DFT results

formula & space group & case & experimental value & method & result \\
\hline
P4 Ru3 Y1 & P21/m & - & - & r²SCAN+rVV10 & density 7.19 g/cm3; energy above the convex hull of competing phases 245 meV/atom; cohesive energy Ec 5.56 eV per atom; density of states at the Fermi energy 0.42 per eV per atom \\
K1 Mo2 Na1 O6 & P4/mmm & - & - & r2SCAN & density 4.93 g/cm3; energy above the convex hull of competing phases 6 meV/atom; cohesive energy Ec 5.23 eV per atom; density of states at the Fermi energy 0.22 per eV per atom \\
Mn3 P1 & Pm-3m & - & Mn3 P1 (I-4): density 6.698 g/cm³ (X-ray) & r2SCAN & density 6.56 g/cm3; energy above the convex hull of competing phases 154 meV/atom; cohesive energy Ec 3.53 eV per atom; density of states at the Fermi energy 0.54 per eV per atom \\
Fe3Al5 & P4/mmm & - & - & r2SCAN & density 5.03 g/cm3; energy above the convex hull of competing phases 33 meV/atom; cohesive energy Ec 4.21 eV per atom; density of states at the Fermi energy 0.31 per eV per atom \\
rutile-type ZrO2 & - & - & ZrO2 (baddeleyite, P21/c): density 5.69 g/cm³ (pigment, specific gravity); ZrO2 (monoclinic, P21/c): cohesive energy 7.63 eV per atom (atomization enthalpy at 298 K, thermochemical cycle) & r2SCAN & density 5.30 g/cm3; cohesive energy Ec 7.47 eV per atom \\
Hf1 Na2 O5 Si1 & Pna21 & no spin & - & r2SCAN & density 4.49 g/cm3; cohesive energy Ec 5.98 eV per atom \\
Ag2 Bi1 F11 Xe1 & C2/c & - & - & r²SCAN+rVV10 & density 5.42 g/cm3; energy above the convex hull of competing phases 33 meV/atom; cohesive energy Ec 2.72 eV per atom \\
As3 Pd5 & Cmc21 & - & - & r²SCAN+rVV10 & density 9.81 g/cm3; energy above the convex hull of competing phases 54 meV/atom; cohesive energy Ec 4.25 eV per atom; density of states at the Fermi energy 0.38 per eV per atom \\